First-principles data

1. C at the [1-100](11-23) STGB in hcp Ru (tilt axis [1-100], boundary plane (11-23)), substituting for Ru 1.8 Å from the boundary plane, one solute atom per 0.83 nm²: DFT-r2SCAN (remark: this method missed its lab check) segregation energy relative to an interstitial site in bulk Ru (negative = favorable segregation) 0.50 eV